crystal & space group & method & E$_{form}$ [eV per atom] \\
\hline
Ir2 O9 Rb2 Sr2 & P$\bar{3}$m1 & r2SCAN & -1.7 \\
As1 Au1 K1 Rb1 & Pmmn & r2SCAN+rVV10 & -0.6 \\
Bi1 Ca1 Na1 & Pnma & r2SCAN & -0.8 \\
Co1 F3 K1 & Pm$\bar{3}$m & r2SCAN+U & -2.7 \\
KCu2F4 & P-1 & r2SCAN+rVV10 & -2.0 \\
Al1 Mn2 Te4 & I$\bar{4}$ & r2SCAN & -0.5 \\
Mg4Se3 & P-43m & r2SCANh & -1.1 \\
Cs1 Fe1 Se2 & C2/c & r2SCAN+rVV10 & -0.8 \\
Cl3 K1 Sr1 & R3c & r2SCAN+rVV10 & -2.6 \\
Li2 O5 & Pmn2$_{1}$ & r2SCAN & -0.8 \\
Cd2 F6 Hg1 & P$\bar{3}$m1 & HSE06 & -2.0 \\
K2CrIr3As4 & C222 & r2SCAN & -0.5 \\
Ca2Ni7ZnB2 & R-3m & r2SCAN & -0.2 \\
I1 N1 Zr1 & Amm2 & r2SCAN+rVV10 & -1.6 \\
Bi2 Cl3 O4 Tl3 & P4/mmm & r2SCAN+rVV10 & -1.3 \\
Ag1 Al1 Mg3 S5 & Cm & HSE06 & -1.2 \\
Ir6PtB3 & R3m & PBEsol & -0.2 \\
KTi4CO4 & R-3m & r2SCAN & -2.3 \\
Na2CrSe2 & Cmc21 & PBE & -0.7 \\
Ba1 Cu2 O3 & C2/c & r2SCAN & -1.5 \\
Ba2 O5 Sr1 Zr1 & Imm2 & HSE06 & -3.0 \\
Cr2 Mn1 Ni1 O6 & R3 & r2SCAN+U & -2.0 \\
La1 P1 S3 Th1 & Pc & r2SCAN & -2.0 \\
Lu1 O4 V1 & Cmcm & r2SCAN+U & -3.1 \\